We ran HSE06 with spin-orbit coupling on lead gold fluoride (PbAuF5) in No. 15 and found that its HSE06 direct–fundamental gap difference including SOC is 0.00 eV and its HSE06 band gap reduction due to spin-orbit coupling is -0.11 eV.
When bismuth magnesium oxide (BiMgO3) in No. 146 is calculated with HSE06 with spin-orbit coupling, the HSE06 direct–fundamental gap difference including SOC is 0.65 eV and the HSE06 band gap reduction due to spin-orbit coupling is 0.00 eV.
When germanium(II) selenide in No. 36 is calculated with HSE06 with spin-orbit coupling, the HSE06 direct–fundamental gap difference including SOC is 0.00 eV and the HSE06 band gap reduction due to spin-orbit coupling is 0.02 eV.
When AlGeSe in No. 166 is calculated with HSE06 with spin-orbit coupling, the HSE06 direct–fundamental gap difference including SOC is 0.06 eV and the HSE06 band gap reduction due to spin-orbit coupling is 0.11 eV.
When GaSiSe in No. 166 is calculated with HSE06 with spin-orbit coupling, the HSE06 direct–fundamental gap difference including SOC is 0.00 eV and the HSE06 band gap reduction due to spin-orbit coupling is 0.02 eV.
We ran HSE06 with spin-orbit coupling on lead monoselenide in No. 63 and found that its HSE06 direct–fundamental gap difference including SOC is 0.06 eV and its HSE06 band gap reduction due to spin-orbit coupling is 0.45 eV.
We ran HSE06 with spin-orbit coupling on copper magnesium telluride (Cu2MgTe2) in No. 164 and found that its HSE06 direct–fundamental gap difference including SOC is 0.96 eV and its HSE06 band gap reduction due to spin-orbit coupling is 0.27 eV.
When magnesium telluride in No. 129 is calculated with HSE06 with spin-orbit coupling, the HSE06 direct–fundamental gap difference including SOC is 0.00 eV and the HSE06 band gap reduction due to spin-orbit coupling is 0.23 eV.
We ran HSE06 with spin-orbit coupling on TlAsSe2 in No. 9 and found that its HSE06 direct–fundamental gap difference including SOC is 0.02 eV and its HSE06 band gap reduction due to spin-orbit coupling is 0.05 eV.
We ran HSE06 with spin-orbit coupling on Li3Ti4NiPt3In3Sn in No. 8 and found that its HSE06 direct–fundamental gap difference including SOC is 0.09 eV and its HSE06 band gap reduction due to spin-orbit coupling is 0.00 eV.
When thallium lead oxide (Tl2Pb2O3) in No. 199 is calculated with HSE06 with spin-orbit coupling, the HSE06 direct–fundamental gap difference including SOC is 0.47 eV and the HSE06 band gap reduction due to spin-orbit coupling is 0.04 eV.
When wurtzite GaSb in P63mc is calculated with HSE06 with spin-orbit coupling, the HSE06 direct–fundamental gap difference including SOC is 0.00 eV and the HSE06 band gap reduction due to spin-orbit coupling is 0.26 eV.
We ran HSE06 with spin-orbit coupling on mercury molybdenum selenide (HgMo3Se6) in No. 164 and found that its HSE06 direct–fundamental gap difference including SOC is 0.20 eV and its HSE06 band gap reduction due to spin-orbit coupling is 0.00 eV.
When PtSnSe in Pca21 is calculated with HSE06 with spin-orbit coupling, the HSE06 direct–fundamental gap difference including SOC is 0.20 eV and the HSE06 band gap reduction due to spin-orbit coupling is -0.02 eV.
When CSe2 in I-42d is calculated with HSE06 with spin-orbit coupling, the HSE06 direct–fundamental gap difference including SOC is 0.63 eV and the HSE06 band gap reduction due to spin-orbit coupling is 0.03 eV.
When Te3Se3 in R3 is calculated with HSE06 with spin-orbit coupling, the HSE06 direct–fundamental gap difference including SOC is 0.19 eV and the HSE06 band gap reduction due to spin-orbit coupling is 0.15 eV.
When TeSe2 in C2 is calculated with HSE06 with spin-orbit coupling, the HSE06 direct–fundamental gap difference including SOC is 0.07 eV and the HSE06 band gap reduction due to spin-orbit coupling is 0.06 eV.
When YAl3(BO3)3(OH)3 in No. 146 is calculated with HSE06 with spin-orbit coupling, the HSE06 direct–fundamental gap difference including SOC is 0.04 eV and the HSE06 band gap reduction due to spin-orbit coupling is 0.00 eV.
When CdI2-type SiS2 in P-3m1 is calculated with HSE06 with spin-orbit coupling, the HSE06 direct–fundamental gap difference including SOC is 0.63 eV and the HSE06 band gap reduction due to spin-orbit coupling is 0.00 eV.
We ran HSE06 with spin-orbit coupling on zinc-blende technetium mononitride and found that its HSE06 direct–fundamental gap difference including SOC is 0.37 eV and its HSE06 band gap reduction due to spin-orbit coupling is 0.08 eV.
When germanium(II) telluride in No. 36 is calculated with HSE06 with spin-orbit coupling, the HSE06 direct–fundamental gap difference including SOC is 0.51 eV and the HSE06 band gap reduction due to spin-orbit coupling is 0.13 eV.
When LuBiAlTe3 in P-3m1 is calculated with HSE06 with spin-orbit coupling, the HSE06 direct–fundamental gap difference including SOC is 0.09 eV and the HSE06 band gap reduction due to spin-orbit coupling is 0.37 eV.
When Hg3W8Se16 in P-3m1 is calculated with HSE06 with spin-orbit coupling, the HSE06 direct–fundamental gap difference including SOC is 0.00 eV and the HSE06 band gap reduction due to spin-orbit coupling is 0.12 eV.